DFT results

compound  system  method  remark  result
amorphous Si3N4 with 4.3 NH2 and 4.3 NH per nm²  band of the rock of NH2 bonded to Si (the lower in wavenumber of 2 such; 4 modes per cell), 1.2 nm² cell  rev-vdW-DF2  not checked against measurements; one small patch, and a learned potential made the glass  surface-normal component of the infrared intensity per cell 16 km/mol
bare AlN(10-10)  band of the umbrella of CH3 bonded to N (mixed with the antisymmetric deformation of CH3 bonded to N; antisymmetric deformation of CH3 bonded to Si; the higher in wavenumber of 2 such; one mode per cell) at the reacting site after the step SiMe3(NMe2) → SiMe3* + NMe2*, 0.9 nm² cell  r2SCAN+rVV10  not checked against measurements; the product may have lower forms  surface-normal component of the infrared intensity per cell 0.1 km/mol
2×1-reconstructed (100) face of germanium with each row consisting of identically oriented OH–Ge–Ge–H dimers  band of the antisymmetric Hf-Cl stretch of Cl bonded to Hf (one mode per cell) at the reacting site after the step O-H* + HfCl4 → O-HfCl3* + HCl, 1.3 nm² cell  PBEsol  not checked against measurements; the product may have lower forms  surface-normal component of the infrared intensity per cell 14 km/mol
SiO2(101) (α-cristobalite, 4.9 single silanols/nm²)  band of the Si-O stretch of OH bonded to Hf and Si (mixed with the motion of the slab's own bonds; one mode per cell) at the reacting site after the step O-H* + Hf(NEtMe)4 → O-Hf(NEtMe)3* + HNEtMe, 1.6 nm² cell  r2SCAN+rVV10  not checked against measurements; the product may have lower forms  surface-normal component of the infrared intensity per cell 100 km/mol
Si(110) covered with hydrogen except at the reacting site  band of the wag of SiH2 bonded to Cl and Ge (one mode per cell) at the reacting site before the step SiH2Cl* → SiH* + HCl(g) (at two bonded surface atoms (Ge-SiH2Cl and Ge-H)), 1.3 nm² cell  rev-vdW-DF2  not checked against measurements  surface-normal component of the infrared intensity per cell 100 km/mol
hydroxylated α-Al2O3(0001) slab bearing 15.3 bridging OH per square nanometer of surface  band of the O-H stretch of OH bonded to two Al (the higher in wavenumber of 2 such; 3 modes per cell) at the reacting site before the step O-H* + SiCl4 → O-SiCl3* + HCl, 1.4 nm² cell  PBEsol  not checked against measurements  surface-normal component of the infrared intensity per cell 35 km/mol
amorphous Si2N2O with 1.7 NH2, 3.4 OH and 3.4 NH per nm²  band of the scissor of NH2 bonded to Si (2 modes per cell), 1.2 nm² cell  r2SCAN+rVV10  not checked against measurements; one small patch, and a learned potential made the glass  surface-normal component of the infrared intensity per cell 71 km/mol
(0001)-oriented 4H-SiC with hydrogen surface termination outside the reaction site  band of the Si-H stretch of SiH bonded to three C (one mode per cell) at the reacting site before the step Cl* + H* → HCl(g) (at two neighbouring top atoms (Si-Cl and Si-H)), 1.0 nm² cell  PBEsol  not checked against measurements; rough, from few k-points  total in-plane IR intensity per cell (both components added) 0.1 km/mol
hydroxylated hexagonal La2O3(0001) with 10.0 × 10¹⁴ OH per cm²  band of the O-H stretch of weakly hydrogen-bonded OH bonded to three La (one mode per cell), 1.2 nm² cell  rev-vdW-DF2  not checked against measurements; one of several forms of this termination  surface-normal component of the infrared intensity per cell 6.0 km/mol
hydroxylated monoclinic HfO2(-111), with 2.3 terminal OH and 2.3 bridging OH per nm²  band of the bend of OH bonded to two Hf (the 2nd highest in wavenumber of 3 such; one mode per cell) at the reacting site after the step OH* + EtSH → SEt* + H2O, 1.3 nm² cell  PBEsol  not checked against measurements; the product may have lower forms; rough, from few k-points  total in-plane IR intensity per cell (both components added) 140 km/mol
hydroxylated (010)-oriented β-Ga2O3 surface with 5.8 × 10¹⁴ terminal and 5.8 × 10¹⁴ bridging OH per cm²  band of the bend of OH bonded to two Ga (the 3rd highest in wavenumber of 6 such; 2 modes per cell), 1.4 nm² cell  r2SCAN+rVV10  not checked against measurements; noisy force constants  surface-normal component of the infrared intensity per cell 27 km/mol
ZnS(110) (B3 structure) with a partially dissociated H2S layer (1:1 with surface Zn, one-third present as SH + H)  band of the S-H stretch of SH2 bonded to Zn (the 2nd highest in wavenumber of 6 such; 3 modes per cell), 1.2 nm² cell  PBEsol  not checked against measurements; rough, from few k-points  total in-plane IR intensity per cell (both components added) 2600 km/mol
bare Ru(0001)  band of the rock of CH3 bonded to three Ru (mixed with the antisymmetric C-H stretch of CH3 bonded to three Ru; the higher in wavenumber of 2 such; one mode per cell) at the reacting site before the step Me* + H* → CH4 (earlier: CH4 dissociates at a bond to H), 1.0 nm² cell  r2SCAN+rVV10  not checked against measurements  surface-normal component of the infrared intensity per cell 0.0 km/mol